At the TASK level, an O vacancy near the interface of amorphous Al2O3 on amorphous SiO2 (1.2 Å into the amorphous Al2O3 from interface 1, at a site bonded to 3 Al) (remark: one site in one model; shallow levels aren't counted; a nearby site is lower; a lower state of another sort isn't counted; includes a wider rearrangement of the stack; a lower structure may be missing) shows a preferred charge state for a Fermi level at the valence band top of amorphous Al2O3 of 2 e and a q at E_F = E_CBM of amorphous Al2O3 of 0.00 e.